gas-phase dissociative attachment (e + SnF(NH₂)₂ → NH₂ + SnF(NH₂)⁻)
functional: r2SCAN-D4//ωB97X-D3(BJ)
remark: not checked against measurements
thermochemical threshold at 0 K: 0.57 eV